{"formula": "Li₅S₂Cl", "sg": "No. 160", "xc": "DFT-r2SCAN", "ΔE_f [eV atom⁻¹]": -1.61}